With r²SCAN, we obtain for a dilute Al solute in Sr2CoScAsO3 (P4/nmm) (remark: it replaces Sc) a solution enthalpy at the solid solubility limit of -0.07 eV and a volume change of -12.0 Å³ per solute atom. Calculations on a dilute Cr solute in Hf2C (Fd-3m, No. 227) with r²SCAN (remark: it replaces Hf) yield a solution enthalpy at the solid solubility limit of 2.00 eV, a volume change of -5.4 Å³ per solute atom and an impurity moment μ_imp of 2.3 μB.